Simulation summary

DFT-r2SCAN gives Sc₆SiAs₂S₃ (C2/m) a C44 of 85.4 GPa, a C55 of 56.6 GPa, a C66 of 55.4 GPa, a C15 of 13.6 GPa, a C25 of -7.0 GPa and a C35 of -6.2 GPa. DFT-r2SCAN gives intermetallic YRuIn (P2₁/m) a ΔH_f of -0.41 eV/atom. r2SCAN+U predicts that FeAlTiO5 (Cmc21) has a separation of the two highest valence bands in the VBM spin channel of 0.00 eV. DFT-r2SCAN predicts that Ag2ZrF6 (P42/mnm) has an electron DOS effective mass of 0.63 m0, an electron effective density of states (Nc) at 300 K of 1.2e+19 cm⁻³, an energy offset of the second conduction band from the first of 1.01 eV, an effective hole mass of 9.8 m0, a hole DOS mass m_dh of 7.8 m0 and a valence band effective density of states N_v at 300 K of 5.5e+20 cm⁻³. DFT-r2SCAN gives PrGaO3 (Pnma) a valence-band separation E_v1 − E_v2 of 0.00 eV. r2SCAN+U predicts that ZnNiGe₂O₆ (P2₁/c) has an abs(C_Q) for Ni of 5.56 MHz and a highest NQR transition frequency for Ni of 2.83 MHz. r2SCAN+U shifted to the HSE06 gap gives Mg₃Mn₅O₄(BO₃)₄ (P1) a refractive index in the long-wavelength limit of 1.96, a high-frequency dielectric constant of 3.84, an index of refraction at 589 nm of 2.19, a birefringence Δn at long wavelengths of 0.280, a birefringence value (Δn) at λ = 589 nm of 0.706 and a lowest photon energy with direct absorption coefficient α_dir ≥ 1 μm⁻¹ of 2.19 eV. r2SCAN with spin–orbit coupling gives Ca3Ga4O9 (Cmm2) a valence-band spin splitting of 0.00 meV and a CB spin splitting of 0.00 meV. DFT-r2SCAN gives intermetallic Y₂RhPtIn₄ (Amm2) a volume-normalised absorption cross-section of a small spherical particle in water over 400–700 nm of 16 μm²/μm³ and a volume-normalised absorption cross-section of a small spherical particle in water over 700–1350 nm of 6.0 μm²/μm³. DFT-r2SCAN predicts that intermetallic Ag₃Au₆Zn (P2₁/m) has a (ρλ)_max (worst transport axis) of 12.8 ×10⁻¹⁶ Ω m². DFT-r2SCAN predicts that InTiS2 (R-3m) has a C11 of 111 GPa, a C12 of 33.4 GPa, a C13 of 9.2 GPa, a C33 of 101 GPa, a C44 of 7.9 GPa and a C14 of -0.6 GPa. DFT-r2SCAN predicts that intermetallic SrLa₃In₄ (P4/mmm) has a Drude plasma energy ħΩ_p of 3.33 eV, a Fermi velocity v_F (rms) of 4.66 ×10⁵ m/s, an interconnect figure of merit ρλ of 23.2 ×10⁻¹⁶ Ω m², a min. plasma freq. of 3.21 eV, a largest intraband plasma frequency of 3.57 eV and a ρλ product along the best axis of 21.0 ×10⁻¹⁶ Ω m².